Simulation summary

crystal, theory, result
P4/mmm TiAl(110) on Pnnm RuSb2(010), r2SCAN+rVV10, shortest interatomic distance across the interface 2.63 Å; interface dipole (ID) -0.453 eV
cubic Pt (111)/trigonal Hf2N2S (0001), r2SCAN+rVV10, shortest interatomic distance across the interface 2.09 Å; interface dipole (ID) 1.02 eV
Pm-3m KMgH3(100) on Fm-3m LiF(100), r2SCAN+rVV10, shortest interatomic distance across the interface 1.96 Å
hexagonal TaSi2 (0001)/hexagonal MoS2 (0001), r2SCAN+rVV10, shortest interatomic distance across the interface 2.55 Å; interface dipole (ID) -0.564 eV
cubic Pt (111)/monoclinic Ba2Bi2O5 (100), r2SCAN+rVV10, shortest interatomic distance across the interface 1.98 Å; interface dipole (ID) 1.86 eV
orthorhombic TiSi (001)/monoclinic Cu2SnS3 (010), r2SCAN+rVV10, shortest interatomic distance across the interface 2.17 Å; interface dipole (ID) -0.890 eV
cubic Al (100)/cubic TaRuSb (100), r2SCAN+rVV10, shortest interatomic distance across the interface 2.53 Å; interface dipole (ID) 0.454 eV
tetragonal TiAl3 (001)/cubic CdSe (100), r2SCAN+rVV10, shortest interatomic distance across the interface 2.56 Å; interface dipole (ID) 0.360 eV
cubic Ag (111)/orthorhombic Ag2SeO4 (001), r2SCAN+rVV10, shortest interatomic distance across the interface 2.52 Å; interface dipole (ID) -1.37 eV
Pm-3n Mo3Ge(100) on P42/mnm MgF2(110), r2SCAN+rVV10, shortest interatomic distance across the interface 2.25 Å; interface dipole (ID) 0.0477 eV
Fm-3m ThN(100) on Pnma GeSe(001), r2SCAN+rVV10, shortest interatomic distance across the interface 2.03 Å; interface dipole (ID) -1.37 eV
hexagonal AlB2 (10-12)/orthorhombic As2O5 (100), r2SCAN+rVV10, shortest interatomic distance across the interface 1.49 Å; interface dipole (ID) -2.23 eV